Compound & Case & Method & Si(central)–Sb(leaving) bond length [Å] & Magnitude of the imaginary vibrational frequency [cm^-1] \\
\hline
second transition state in the aqueous cleavage of the Si-Sb bond of SiF3-SbH2 (a cluster model of antimony-doped silicon) by OH⁻ & 3 further explicit waters, etchant at 1 mol/L, associative path; at this point: Si-Sb breaks & B3LYP-D4/C-PCM & 3.550 & 62 \\
the third transition state in the aqueous cleavage of the Si-Sb bond of SiF3-SbH2 (a cluster model of antimony-doped silicon) by OH⁻ & 3 further explicit waters, etchant at 1 mol/L, associative path; at this point: H transfer & B3LYP-D4/C-PCM & 4.404 & 493 \\